Computed values

Crystal; Case; Functional; Remark; Lower bound on the uptake rate on Mo(110) relative to that on Si3N4 at 250 °C, as log10; Upper limit of log10(R_Mo(110)/R_Si3N4) for uptake at 250 °C
pristine Mo(110) compared with an amorphous Si3N4 surface carrying 4.3 NH2 and 4.3 NH groups per nm²; "initial uptake of MoCl5 after the inhibitor butanoic acid (100 Pa; a full layer wherever it stays), under 10 Pa of precursor"; transition-state theory on rev-vdW-DF2//r2SCAN+rVV10 (no better than guessing on published processes); "this method missed its lab check on sticking probabilities; first steps on ideal surfaces, not a film's selectivity; one patch of a glass that a learned potential made; the limits are for a further step that takes 1 s or no time; the slab has a lower form; this approach missed its lab check on selectivity; uptake on Si3N4 is rough"; 10.2; 19.5